r2SCAN+rVV10 run on (Bi, Li) co-doped SrTiO₃ perovskite (1 Bi and 1 Li on Sr sites per 4 f.u.), most stable configuration found, stress-free, Pm symmetry, pseudocubic setting (a ≤ b ≤ c) (remark: this method missed its lab check; the cell is polar, so this may be a frozen ferroelectric's response; omits the quantum motion that keeps real SrTiO3 non-polar) finished: soft-mode frequency (E ∥ a) = 88 cm^-1, b-axis soft-mode frequency = 87 cm^-1, wavenumber of the soft transverse optical phonon polarised along c = 88 cm^-1, Δε_soft/ε_ion along a = 0.11, soft-mode fraction of the ionic dielectric constant along b = 0.19, fractional soft-mode contribution to ε_ion along c = 0.17
PBEsol ΔSCF on r2SCAN geometries run on monoclinic Ga₂O₃, P_O, charge +1, on the O site with 3 Ga at 1.84 to 1.94 Å, atom: O with 1 P at 1.74 Å and 2 Ga at 2.00 Å, 1.7 Å from the defect (remark: such values missed their lab check) finished: O 1s binding energy shift with respect to the corresponding site in the pristine bulk = 2.12 eV, O 1s core-level shift with respect to the site-averaged pristine bulk value = 2.23 eV
r2SCAN run on amorphous In-Ga-Zn oxide (In:Ga:Zn = 4:2:3), O atom (bonded to 4 Zn; 2.77 Å from the defect) at interstitial H (charge -1; as H on metal; nearest metals Zn at 1.8 Å, In at 1.9 Å, Zn at 3.0 Å, Zn at 3.1 Å and In at 3.2 Å) (remark: not checked against measurements; a learned potential made the glass; usually not the lowest form at this charge; without the cell's charged background, about 0.2 eV higher per unit of positive charge; with the core hole its sign may differ) finished: initial-state ΔBE(O 1s) vs. the O mean in the defect-free film = -0.26 eV, initial-state ΔBE(O 1s) vs. the same atom without the defect = -0.15 eV
HSE06 ΔSCF on r2SCAN geometries run on amorphous InGaO_x (In/Ga = 3/1), In atom (neighbours O at 2.05, 2.05, 2.08 and 2.08 Å; nearest metal In at 3.38 Å; 2.23 Å from the defect) at an O vacancy (charge +2; the missing O was bonded to 3 In and 1 Ga; nearest metals In at 2.2 Å, Ga at 2.3 Å, In at 2.3 Å, In at 2.8 Å and Ga at 3.1 Å) (remark: not checked against measurements; a learned potential made the glass; without the cell's charged background, about 0.2 eV higher per unit of positive charge) finished: EB(In 3d) − ⟨EB(In 3d, defect-free film)⟩ = 0.50 eV
r2SCAN+rVV10 run on amorphous SiO₂ surface bearing 4.1 OH groups per nm², reaction Ru(C6H6)(chd) → Ru(C6H6)* + chd (Ru(C6H6)(chd) = (benzene)(1,3-cyclohexadiene)ruthenium) at a full inhibitor layer of bis(dimethylamino)dimethylsilane (bound by SiMe2(NMe2)2 + H* → SiC4H12N* + C2H7N; 2.1 per nm²), slab cell with a surface area of 1.45 nm² (remark: not checked against measurements; includes a rearrangement of the surface; one patch of a glass that a learned potential made; the slab has a lower form) finished: overall reaction energy, separated reactants to separated products = 3.63 eV
r2SCAN on r2SCAN+rVV10 geometries run on bare Si(100), with buckled dimers (p(2×2)), N atom (bonded to 2 C and Si, and to Si of the surface; one of 2 alike) of intact adsorbed SiH2(NMe2)2, coverage 0.85 per nm² (remark: partly dissociated, with a bond stretched by over 18%) finished: ground-state q_Bader(N) = -1.55 e, Bader charge of N with the core hole (hole charge included) = -1.36 e, extra electrons in the adsorbate's Bader volumes with the core hole relative to the ground state (overestimate of charge transfer) = 0.39, difference between the highest and lowest initial-state N 1s shifts of like atoms = 0.20 eV
r2SCAN run on melt-quenched amorphous InGaZnO₄ (quench rate 3 K/ps), O atom (bonded to 2 In and 1 Ga; 2.90 Å from the defect) at interstitial H (charge +1; as a hydroxyl; nearest metals Zn at 2.3 Å, In at 2.7 Å, In at 2.7 Å, In at 2.8 Å and Zn at 3.0 Å) (remark: such values missed their lab check; a learned potential made the glass) finished: ¹⁷O NMR quadrupolar coupling parameter C_Q = 4.62 MHz, quadrupolar asymmetry parameter ηQ = 0.87
r2SCAN run on Lu3Ni2Ge3 (Cmcm), r2SCAN structure, axes a < b < c finished: ballistic conductance per unit area across the (111) plane = 0.301 ×10¹⁵ S/m²
ωB97M-V/C-PCM//B3LYP-D4 run on aqueous cleavage of the Ge-S bond of Ge(OH)3-SGeH3 (a cluster model of sulfur-passivated germanium) by HCl, 3 additional explicit water molecules, 1 M preassociated etchant, associative pathway (remark: this method missed its lab check) finished: free energy of the pre-reaction complex with respect to the isolated reactants at 25 °C = 14.7 kJ/mol, ΔG_TS1 referenced to the separate reactants (Ge–Cl bond making and H transfer, T = 25 °C) = 64.2 kJ/mol, ΔG(INT) vs. separated reactants (adduct, 25 °C) = 61.2 kJ/mol, free energy of the product complex with respect to the isolated reactants at 25 °C = 24.1 kJ/mol
ωB97M-V//ωB97X-D3(BJ) run on the gas-phase dissociation AlCl2(NSi2H6)⁻ → AlCl(NSi2H6)⁻ + Cl (remark: not checked against measurements) finished: dissociation energy at 0 K = 3.88 eV
r2SCAN run on C interstitial at the 61.9° Σ17 (1 -5 5)/(-7 -1 1) asymmetric GB of CaF2-type CoSi₂, site no. 76 of 107 in order of increasing energy from a machine-learning potential, 0.99 solutes per nm² (remark: not checked against measurements; may depend on the cell's size) finished: energy change on segregation from the most stable site in bulk CoSi₂ (negative for binding) = 0.89 eV
RPA+rSE@PBEsol//r2SCAN+rVV10 run on Hf(NMe2)4 adsorbed on hydroxylated monoclinic HfO2(-111), with 2.3 terminal OH, 2.3 bridging OH and 2.3 H2O per nm², coverage 0.76 per nm², intact (remark: not checked against measurements; at best metastable, as a reacted form is lower in r2SCAN+rVV10; a bond of the surface opens) finished: adsorption energy, defined as E(adsorbate/surface) − E(surface) − E(free adsorbate) = -1.80 eV
HSE06 ΔSCF on r2SCAN geometries run on Ge, Al_Ge-N_Ge associate, at the measured lattice, charge -2, atom: N with 1 Al at 1.87 Å and 2 Ge at 1.91 to 1.92 Å, part of the defect (remark: such values missed their lab check; one k-point can split like atoms by about 0.3 eV) finished: ΔEB(N 1s) relative to N_Ge (q = -1) = -0.57 eV
DD-PBE0 + transition-state theory with r2SCAN prefactors run on O-vacancy defect in a-In-Ga-Zn-O of metal composition In:Ga:Zn = 5:1:6 (atomic), 162-atom model no. 5 (remark: a learned potential made the glass; not checked against measurements) finished: log10 D (cm²/s) at 100 °C, q = +2 = -15.5, log10 D (cm²/s) at 200 °C, q = +2 = -12.4, log10 D (cm²/s) at 300 °C, q = +2 = -10.5, log10 D (cm²/s) at 400 °C, q = +2 = -9.1
DLPNO-CCSD(T)/CBS//B3LYP-D4 plus ωB97M-V/SMD solvation with no outer waters run on aqueous complexation reaction [Ga(H₂O)₆]³⁺ + C₃H₆NO₂⁻ = [Ga(C₃H₇NO₂)(OH)(H₂O)₄]²⁺ + H₂O, ligand, in any protonation state: β-alaninate (remark: the same calculation in ωB97M-V/SMD missed its lab check; the method's mean absolute error on like measurements is 9.5 log units) finished: base-10 logarithm of the binding constant K at 25 °C = 23.7
ωB97M-V//ωB97X-D3(BJ) run on gas-phase dissociation GeMe3I → GeMe2I + CH3 (remark: not checked against measurements) finished: bond cleavage energy at 0 K = 3.34 eV